Simulation summary

Within Hartree-Fock+SOC, AgLiHgSiTe4 [I-4, no. 82] is found to have an elastic stiffness coefficient c33 of 39.62 GPa, an elastic stiffness coefficient c44 of 16.76 GPa, a VRH Poisson's ratio of 0.280, a longitudinal wave velocity of the polycrystalline aggregate of 3.078 km/s, an aggregate shear-wave velocity VS of 1.703 km/s and a Debye temperature derived from elastic moduli of 173.9 K.

Ge3S2Se4 [P3m1, no. 156] was studied in rVV10, where its elastic stiffness coefficient c33 equals 33.85 GPa, its elastic stiffness coefficient c44 equals 8.06 GPa and its VRH Poisson's ratio equals 0.314.

RbZnGaBr6 [P312] was studied in HSE06, where its elastic stiffness coefficient c33 equals 16.86 GPa, its elastic stiffness coefficient c44 equals 5.16 GPa, its VRH Poisson's ratio equals 0.322, its longitudinal wave velocity of the polycrystalline aggregate equals 2.546 km/s, its aggregate shear-wave velocity VS equals 1.304 km/s and its Debye temperature derived from elastic moduli equals 134.3 K.

Within PBEsol, K2CdSiO4 [I-4, no. 82] is found to have an elastic stiffness coefficient c33 of 48.24 GPa, an elastic stiffness coefficient c44 of 28.74 GPa, a VRH Poisson's ratio of 0.354, a longitudinal wave velocity of the polycrystalline aggregate of 4.601 km/s, an aggregate shear-wave velocity VS of 2.185 km/s and a Debye temperature derived from elastic moduli of 292.2 K.

Ta2NbSi2 [P4/mbm] was studied in PBEsol, where its elastic stiffness coefficient c33 equals 311.9 GPa, its elastic stiffness coefficient c44 equals 148.3 GPa, its VRH Poisson's ratio equals 0.260, its longitudinal wave velocity of the polycrystalline aggregate equals 5.910 km/s, its aggregate shear-wave velocity VS equals 3.365 km/s and its Debye temperature derived from elastic moduli equals 446.3 K.

Within PBEsol, ZrGeO4 [I41/a] is found to have an elastic stiffness coefficient c33 of 323.8 GPa, an elastic stiffness coefficient c44 of 75.16 GPa, a VRH Poisson's ratio of 0.319, a longitudinal wave velocity of the polycrystalline aggregate of 7.561 km/s, an aggregate shear-wave velocity VS of 3.899 km/s and a Debye temperature derived from elastic moduli of 595.3 K.

Within PBEsol, SrLaNi2Sb2 [P-3m1, no. 164] is found to have an elastic stiffness coefficient c33 of 87.73 GPa, an elastic stiffness coefficient c44 of 36.85 GPa, a VRH Poisson's ratio of 0.327, a longitudinal wave velocity of the polycrystalline aggregate of 4.044 km/s, an aggregate shear-wave velocity VS of 2.050 km/s and a Debye temperature derived from elastic moduli of 237.9 K.

YTiC [P4/nmm, no. 129] was studied in PBEsol, where its elastic stiffness coefficient c33 equals 180.2 GPa, its elastic stiffness coefficient c44 equals 70.35 GPa, its VRH Poisson's ratio equals 0.249, its longitudinal wave velocity of the polycrystalline aggregate equals 6.496 km/s, its aggregate shear-wave velocity VS equals 3.756 km/s and its Debye temperature derived from elastic moduli equals 481.4 K.